Formula & Symmetry & Case & Functional & Remark & Volume [Å³/atom] \\
\hline
CuCo2Ge2 & Pmma & -1.6% biaxial strain in the (100) plane & MACE-MPA-0 (machine-learned potential) & - & 12.6 \\
Ga$_{3}$AlSc$_{2}$N$_{6}$ & Cm & - & PBE & - & 10.7 \\
Ti$_{2}$PbCaO$_{6}$ & Pmm2 & - & MACE-MPA-0 (machine-learned potential) & doubtful: it relaxed to a cell whose proportions differ from the given one's by over 8% & 13.8 \\
AgTiHf & I4mm & (100)-plane biaxial strain: +0.5% & PBEsol & - & 18.3 \\
W2AuAl5 & P4/mmm & at 5 GPa & LDA & - & 14.6 \\
Ba2ZrSnO6 & P4/mmm & - & MACE-MPA-0 (machine-learned potential) & - & 15.0 \\
In2GaAlO6 & P-6m2 & -0.8% uniaxial strain along [0001] & PBE & - & 11.6 \\
NiPtFe$_{2}$ & Pmmm & - & EAM (force field) & - & 11.8 \\
HfSnO$_{4}$ & P$\bar{4}$2$_{1}$m & under uniaxial strain of +3% in the [110] direction & SevenNet-0 (machine-learned potential) & - & 13.0 \\
Al$_{2}$Ni$_{9}$Pd & P4/mmm & (001)-plane biaxial strain: -2% & PBE & - & 11.4 \\
Nb$_{2}$ZrHfO$_{8}$ & Amm2 & - & r2SCAN & - & 10.8 \\
TaW4GeSi9 & I4mm & - & PBE & - & 14.1 \\